We ran SevenNet-l3i5 (machine-learned potential) on ZrTi5O2 (Imm2) (remark: doubtful: the cell and its end members may not have kept one structure) and found that its ΔE_mix vs. R-3c Zr3O and R-3c Ti3O is 15.23 meV atom⁻¹.